Au4AgGa (Cmmm) by optB88-vdW => average DOS within approximately ±0.2 eV of the Fermi level 0.282 states/eV per atom
SnAlV$_6$ (Pm-3, No. 200) by HISS => net spin moment 0.37 μ_B/atom
CuCdGaS3 (Cc), P1 order with 71% unlike pairs by HSE06 => total-energy difference E − E(ordered Cm) 0.777 meV/atom
PuI$_3$ (P6$_3$/m, No. 176) by PBEsol => crystal density 7.316 g/cc, mean nearest-neighbour distance 3.158 angstrom, a-axis lattice constant 8.668 angstrom, lattice parameter c 4.358 angstrom, mean bond length between the I site and its 3 nearest neighbours 3.253 angstrom [lab value: PuI3 (Cmcm): density 6.92 g/cm³]